Computed values

DFT-r2SCAN gives K3Sc10S15 (space group C2/m) a cell volume per atom of 22.6 Å3/atom.